First-principles data

Y3PtO [Cmcm] by DFT (r2SCAN) → imaginary dielectric function ε2 (interband only) at 3 eV 5.2, imaginary dielectric function ε2 (interband only) at 5 eV 6.8
CaY2Rh9 [R-3m] by DFT (r2SCAN) → imaginary dielectric function ε2 (interband only) at 0.5 eV 99, imaginary dielectric function ε2 (interband only) at 0.75 eV 71, imaginary dielectric function ε2 (interband only) at 1 eV 55, imaginary dielectric function ε2 (interband only) at 1.25 eV 47, imaginary dielectric function ε2 (interband only) at 1.5 eV 40, imaginary dielectric function ε2 (interband only) at 2 eV 27
CaAuSi [Imm2] by DFT (r2SCAN) → imaginary dielectric function ε2 (interband only) at 3 eV 16, imaginary dielectric function ε2 (interband only) at 5 eV 6.8
PtAs [P-3m1] by DFT (r2SCAN) → imaginary dielectric function ε2 (interband only) at 3 eV 10, imaginary dielectric function ε2 (interband only) at 5 eV 7.9